{"formula": "2H-AlN", "case": "substitutional Co impurity at the Al site, direction-averaged, defect charge +2, carrier-phonon scattering not included", "xc": "PBEsol (partly with r²SCAN force constants) + T-matrix and Boltzmann transport", "remark": "the same calculation in r2SCAN missed its lab check on dopants that give free carriers; the defect's scattering is probably a little low; from a small supercell, whose images affect the defect strongly", "lattice thermal conductivity at 300 K (1e17 defects/cm³) [W/(m K)]": 312, "lattice thermal conductivity at 300 K (1e18 defects/cm³) [W/(m K)]": 308, "lattice thermal conductivity at 300 K (1e19 defects/cm³) [W/(m K)]": 272, "lattice thermal conductivity at 300 K (1e20 defects/cm³) [W/(m K)]": 158, "lattice thermal conductivity at 300 K (1e21 defects/cm³) [W/(m K)]": 60.9}